Computed values

SrNiAu2 (space group R3m)
functional: WC
DOS within ~0.2 eV of E_F: 0.552 states/eV per atom
average v_F: 5.054 10⁵ m/s

MgRh5 (space group P-62m), (0001) in-plane biaxial strain of +1%
functional: DFT-PBEsol
DOS within ~0.2 eV of E_F: 1.226 states/eV per atom
E_strain: 3.338 meV/atom
average in-plane stress (σ_xx + σ_yy)/2 (tensile > 0): 3.879 GPa

CaYTiPt2 (space group I-4m2), in the CaScTiPt2 lattice
functional: SCAN+rVV10
DOS within ~0.2 eV of E_F: 0.714 states/eV per atom

Ca2IrGaN (space group P4/mmm)
functional: vdW-DF3-opt1
DOS within ~0.2 eV of E_F: 0.497 states/eV per atom

Sc3InO (space group Pm-3m)
functional: WC
DOS within ~0.2 eV of E_F: 0.635 states/eV per atom

NbRuSi (space group P-6m2)
functional: WC
DOS within ~0.2 eV of E_F: 0.521 states/eV per atom
average v_F: 5.403 10⁵ m/s

NiCu2In4 (space group R-3m)
functional: DFT-r2SCAN
DOS within ~0.2 eV of E_F: 0.415 states/eV per atom

CsBC (space group P-6m2)
functional: mBEEF
DOS within ~0.2 eV of E_F: 0.064 states/eV per atom

Mo3Cu (space group Cmmm)
functional: DFT-PBEsol
DOS within ~0.2 eV of E_F: 0.597 states/eV per atom
average v_F: 6.132 10⁵ m/s
arithmetic mean of the Voigt and Reuss shear moduli: 88.79 GPa
aggregate Young's modulus Y (VRH): 237.4 GPa
ν_VRH: 0.337
longitudinal sound speed in the polycrystalline material: 5.987 km s⁻¹

Ca4Cu3AuGa2 (space group Cm), (001) in-plane biaxial strain of -1%
functional: DFT-r2SCAN
DOS within ~0.2 eV of E_F: 0.451 states/eV per atom
E_strain: 1.609 meV/atom
average in-plane stress (σ_xx + σ_yy)/2 (tensile > 0): -1.244 GPa

HfZrGe (space group P4/nmm)
functional: DFT-r2SCAN
DOS within ~0.2 eV of E_F: 0.610 states/eV per atom

Rh5Cd (space group P4/mmm)
functional: optB86b-vdW
DOS within ~0.2 eV of E_F: 1.333 states/eV per atom